Computed values

Calculations on monoclinic K₂AgAuBr₆ (space group P2₁/c, No. 14) with DFT-HSE06 yield a computed band gap Eg of 0.9 eV. Calculations on monoclinic (SCl₂)(POCl₃) (space group P2₁/m, No. 11) with r²SCAN+D4 yield a density of 2.00 g/cm3 and a signed distance to the hull of all other phases (positive above) of 47 meV atom⁻¹. Calculations on hexagonal PaN (space group P6₃/mmc, No. 194) with DFT-r2SCAN yield a heat of formation of -1.6 eV per atom. Calculations on tetragonal NaMgN (space group P4/nmm, No. 129) with DFT-HSE06 yield a computed min. direct gap of 1.91 eV. With r²SCAN+rVV10, we obtain for hexagonal BOF (space group P6₃, No. 173) a total magnetic moment per atom of 0.0 μB/atom. Calculations on tetragonal CsSrBr₂Cl (space group P4₂/mcm, No. 132) with r²SCAN+rVV10 yield a density of 3.64 g/cm3 and an E_coh of 3.81 eV per atom. Calculations on monoclinic Ag₃Ni₂F₇ (space group C2/m, No. 12) with r²SCAN+U yield a density of 5.75 g/cm3. Calculations on rhombohedral Ba₂SrY₄O₉ (space group R3c, No. 161) with DFT-r2SCAN yield a computed band gap Eg of 4.5 eV.